- MgIn<sub>5</sub>Sn<sub>2</sub> [Pbam]: r2SCAN density of states at the Fermi level 0.46 per eV per atom
- Ca2ScTaN4 [P2/m]: r2SCAN effective mass of electrons 0.30 m0
- TlCeI<sub>4</sub> [C2/m]: r2SCAN+rVV10 saturation magnetisation μ_0M_s 0.043 T
- alpha-iron(III) fluoride: HSE06 theoretical lowest direct bandgap 5.45 eV
- SrMg2Bi2 [P-3m1]: r2SCAN+rVV10 shifted to the HSE06 gap n(0) 3.26, electronic dielectric constant 10.7, refractive index at 589 nm 4.10, static electronic birefringence 0.033, birefringence value (Δn) at λ = 589 nm 0.014, photon energy at which the direct absorption coefficient reaches 1 μm⁻¹ 1.22 eV
- CuCo<sub>5</sub>Te<sub>8</sub> [F-43m]: r2SCAN plasma frequency 2.18 eV, rms electron group velocity at E<sub>F</sub> 4.40 ×10⁵ m/s, figure of merit ρ<sub>0λ</sub> 49.8 ×10⁻¹⁶ Ω m², current spin polarisation P 96 %
- sodium hydroxide [P2<sub>1</sub>/m]: r2SCAN+rVV10 zz component of the Na electric-field-gradient tensor in its principal axis system 0.87 ×10²¹ V/m², η of the EFG at Na 0.03, size of the Na NMR quadrupolar coupling C<sub>Q</sub> 2.19 MHz, highest-frequency Na NQR line 1.09 MHz, zz component of the O electric-field-gradient tensor in its principal axis system 13.9 ×10²¹ V/m², η of the EFG at O 0.02
- Ho<sub>3</sub>Ir [Pnma]: r2SCAN ρλ figure of merit along the worst transport axis 31.7 ×10⁻¹⁶ Ω m²